[r²SCAN] rhombohedral Co₂Ni₂Ga in R3̄m, No. 166: avg. Bader charge (Co) = 0.12 e, avg. Bader charge (Ni) = -0.25 e, avg. Bader charge (Ga) = 0.27 e
[r²SCAN] orthorhombic Ta₂V in Cmcm, No. 63: avg. Bader charge (Ta) = -0.10 e, avg. Bader charge (V) = 0.19 e
[r²SCAN] hexagonal Sr₃FeN₃ in P6₃/m, No. 176: avg. Bader charge (Sr) = 1.37 e, avg. Bader charge (Fe) = 0.81 e, avg. Bader charge (N) = -1.61 e
[r²SCAN+rVV10] monoclinic C₈H₆O₅Pb in P2₁/c, No. 14: avg. Bader charge (Pb) = 1.53 e, avg. Bader charge (H) = 0.27 e, avg. Bader charge (C) = 0.40 e, avg. Bader charge (O) = -1.27 e
[r²SCAN] Ca2Ti6O11N2 in Cm: avg. Bader charge (Ca) = 1.66 e, avg. Bader charge (Ti) = 2.25 e, avg. Bader charge (O) = -1.26 e, avg. Bader charge (N) = -1.52 e
[r²SCAN] PtAu2Zn4 in Cmmm: avg. Bader charge (Pt) = -0.89 e, avg. Bader charge (Au) = -0.70 e, avg. Bader charge (Zn) = 0.57 e
[r²SCAN] monoclinic MgHfZr₂N₄ in P2/m, No. 10: avg. Bader charge (Mg) = 1.73 e, avg. Bader charge (Hf) = 2.20 e, avg. Bader charge (Zr) = 2.06 e, avg. Bader charge (N) = -2.01 e
[r²SCAN+rVV10] monoclinic KAmSiSe₄ in P2₁, No. 4: avg. Bader charge (K) = 0.84 e, avg. Bader charge (Am) = 1.70 e, avg. Bader charge (Si) = 2.26 e, avg. Bader charge (Se) = -1.20 e